Computed values

Calculations on a C atom (in C3H7AlO; bonded to H, O and 2 C) of the adsorbed product of the step O-H* + O-AlMe(OiPr)* → (O)2Al(OiPr)* + CH4 (earlier: AlMe2(OiPr) monomer binds at O-H and loses Me as CH4) on α-Al₂O₃ (0001) (hydroxylated, bridging OH: 15.3 nm⁻²) (coverage 0.73 per nm²) with r2SCAN ΔSCF on r2SCAN+rVV10 geometries (remark: not checked against measurements; the product may have lower forms) yield a ΔEB(C 1s) relative to C bound to H, O and 2 C in the free Me2Al(OiPr) molecule of -1.16 eV, an initial-state part of the C 1s shift (relative to C bonded to H, O and 2 C in gaseous AlMe2(OiPr)) of -0.55 eV and a final-state (screening) part of the C 1s shift (relative to C bonded to H, O and 2 C in gaseous AlMe2(OiPr)) of -0.61 eV.
Calculations on interstitial O in amorphous In-Ga oxide (In:Ga = 1:2) (at a site where it rests at charge 0 as a peroxide ion, with O bonded to Ga at 1.88 Å, Ga at 2.12 Å, and O bonded to Ga at 2.00 Å, Ga at 2.01 Å) with HSE06 (remark: a learned potential made the glass; not checked against measurements, and a related check on crystals missed; one site in one model; includes a lasting rearrangement of the glass) yield a (0/2−) CTL above the VBM of 1.52 eV.
With rev-vdW-DF2, we obtain for CH2CCH adsorbed on Al/Sc-terminated Al3Sc(111) (remark: this method missed its lab check) a formation energy referenced to gas-phase CH₄ and H₂ of 3.31 eV.
With rev-vdW-DF2//r2SCAN+rVV10, we obtain for the reaction SiH3CH3(g) → SiH2CH3* + H* (dissociative adsorption; SiH2CH3 goes to the C atom and H to the Si atom) at an atom of a step's edge and a top atom bonded to it (bare Si and bare C) on otherwise hydrogen-covered (0001̄) face of 4H-SiC with bilayer steps (2.62 nm² cell) (remark: r2SCAN+rVV10 missed its lab check on barriers) an activation energy from the adsorbed state of 0.26 eV, a ΔETS with reactants at infinite separation as reference of -0.20 eV, a reverse barrier of 2.80 eV and a max(Ej − Ei) over all states i and later states j of the reaction path of 0.26 eV.
With PBE0-D3(BJ)/SMD//B3LYP-D4, we obtain for the aqueous cleavage of the Si-C bond of Si(OH)3-C≡CH (a cluster model of a low-k film, as made or after a plasma) by F⁻ (3 further explicit waters, etchant at 1 mol/L, associative path) (remark: this method missed its lab check; B3LYP-D4 and ωB97M-V disagree, so the saddle may be misplaced) a ΔG‡(25 °C, largest rise from reactants or any earlier minimum) of 53.3 kJ/mol and a log10 of the per-bond transition state theory rate in s⁻¹ at 25 °C in 1 M etchant of 3.5.
With PBEsol ΔSCF on r2SCAN+rVV10 geometries, we obtain for a Ru atom (in C5H5Ru; bonded to 5 C, and to O and 3 Ir of the surface) of the adsorbed product of the step RuCp2 → Ru(C5H5)* + C5H5* on p(2×2)-O/Ir(111) (0.25 ML, fcc hollow) (coverage 0.98 per nm²) (remark: its lab check passed, but had no case like this; its calibration, in a metal, may not carry over; the product may have lower forms; less sure for a transition metal in a compound) an EB(Ru 3d5/2) (EF = 0, calibrated to one experimental line) of 279.89 eV.
With PBE0-D3(BJ)//ωB97X-D3(BJ), we obtain for the gas-phase dissociative ionization e⁻ + PH2(iPr) → PH2 + iPr⁺ + 2 e⁻ (remark: not checked against measurements) a thermochemical threshold at 0 K of 10.07 eV.
With r2SCAN ΔSCF on r2SCAN+rVV10 geometries, we obtain for a C atom (bonded to H, 2 C and Pt, and to Si of the surface) of intact adsorbed Pt(MeCp)Me3 on clean CoSi₂(111) surface with Si–Co–Si trilayer termination (coverage 0.91 per nm²) (remark: not checked against measurements) a core-level C 1s binding-energy shift (relative to C bonded to H, 2 C and Pt in gaseous Pt(MeCp)Me3, 1.41, 1.43 and 2.33 Å from its heavy neighbours, after adding the adsorbate-free surface's work function) of -0.15 eV, an initial-state part of the C 1s shift (relative to C bonded to H, 2 C and Pt in gaseous Pt(MeCp)Me3, 1.41, 1.43 and 2.33 Å from its heavy neighbours, after adding the adsorbate-free surface's work function) of 1.83 eV and a final-state (screening) part of the C 1s shift (relative to C bonded to H, 2 C and Pt in gaseous Pt(MeCp)Me3, 1.41, 1.43 and 2.33 Å from its heavy neighbours, after adding the adsorbate-free surface's work function) of -1.98 eV.
With r2SCAN+rVV10, we obtain for the reaction Al-N + H2O → Al-OH + H-N of one molecule with one Al-N bond in vitreous Al₃O₃N (at one 1.78 Å bond picked as typical, with the attacked Al bonded to 2 O and 2 N, and the leaving N to 4 Al at angles of 94°, 110° and 116° to the bond, at the transition state) (remark: a learned potential made the glass; other bonds change too; the attacked bond doesn't fully break; a higher saddle may lie on the way) a Bader charge on the attacked Al atom of 2.47 e, a Bader charge of the leaving nitrogen of -2.02 e, an AIM charge on the oxygen atom from the reactant molecule of -1.51 e and a Bader charge on the transferred H atom of 0.40 e.
Calculations on an O atom (bonded to 1 In and 2 Zn; 3.10 Å from the defect) at interstitial H (charge +1; as a hydroxyl; nearest metals In at 2.6 Å, In at 2.7 Å, Zn at 3.0 Å, Zn at 3.6 Å and Zn at 3.8 Å) in low-density non-crystalline InGaZnO₄ (mass density 4.75 g/cm³) with r2SCAN (remark: not checked against measurements; a learned potential made the glass; without the cell's charged background, about 0.2 eV higher per unit of positive charge; with the core hole its sign may differ) yield an initial-state O 1s core-level binding energy shift relative to the O average in the defect-free film of -0.46 eV and an O 1s binding energy shift without final-state effects, relative to the same atom in the absence of the defect of 0.13 eV.
With r2SCAN ΔSCF on r2SCAN+rVV10 geometries, we obtain for a C atom (bonded to H, N and C; one of 2 alike) of intact adsorbed pyridine on Al(111) (clean surface) (coverage 0.91 per nm²) (remark: not checked against measurements) a core-level C 1s binding-energy shift (relative to C bonded to H, N and C in gaseous pyridine, after adding the adsorbate-free surface's work function) of -1.89 eV, an initial-state part of the C 1s shift (relative to C bonded to H, N and C in gaseous pyridine, after adding the adsorbate-free surface's work function) of 1.66 eV and a final-state (screening) part of the C 1s shift (relative to C bonded to H, N and C in gaseous pyridine, after adding the adsorbate-free surface's work function) of -3.55 eV.
Calculations on a (001) superlattice of rutile TiO2 and ZrO2 (2 and 1 cation planes in turn, stress-free, space group C2/c, the ideal rutile cell's axes a ≤ b, single domain at 0 K and fixed strain) with PBEsol (remark: the same calculation in r2SCAN+rVV10 missed its lab check; the rutile cell can't hold a distortion that may lower it; undoped rutile TiO2 comes out much too soft) yield an average total (electronic + ionic) dielectric constant of 130, an out-of-plane εs of 112, a static κ along the a axis of 139, a static dielectric tensor component εbb of 139 and a static permittivity εc of 112.
With B2GP-PLYP-D3(BJ)//ωB97X-D3(BJ), we obtain for the gas-phase dissociative electron attachment e⁻ + HfH(iPr)3 → Hf(iPr)3⁻ + H (remark: not checked against measurements) a thermochemical threshold at 0 K of 3.03 eV.
With r2SCAN on r2SCAN+rVV10 geometries, we obtain for a surface Hf atom (bonded to 6 O, and to N of the adsorbate; 3.0 Å below the adsorbate-free surface's top heavy atom) beside the adsorbed product of the step O-H* + Hf(NMe2)4 → O-Hf(NMe2)3* + HNMe2 on a-HfO₂ with OH coverage of 6.7 nm⁻² (coverage 0.84 per nm²) (remark: one small patch, and a learned potential made the glass; the product may have lower forms) a ground-state q_Bader(Hf) of 2.66 e and a Hf Bader charge (core-hole state, incl. hole charge) of 2.78 e.
Calculations on parallel bilayer PtS₂ with AbC BcA stacking (sites lettered from the bottom, anions in capitals) with optB86b-vdW (remark: not checked against measurements) yield an absolute VBM position (referenced to the vacuum above) of -6.099 eV and a conduction band edge with respect to the vacuum level above the slab of -4.905 eV.
Calculations on an O atom (of a hydroxyl; neighbours Ga at 2.05 Å (which has 5 O), Zn at 2.12 Å (5 O), In at 2.22 Å (5 O); H at 0.984 Å; 0.98 Å from the defect) at interstitial H (charge +1; as a hydroxyl; nearest metals Zn at 2.6 Å, Ga at 2.7 Å, Zn at 2.8 Å, Zn at 2.8 Å and In at 2.9 Å) in amorphous phase of In-Ga-Zn-O with 5:1:6 cation stoichiometry with LAK ΔSCF on r2SCAN geometries (remark: a learned potential made the glass; without the cell's charged background, about 0.2 eV higher per unit of positive charge) yield an O 1s XPS binding energy shift vs. the mean over O atoms in the defect-free film of 2.22 eV.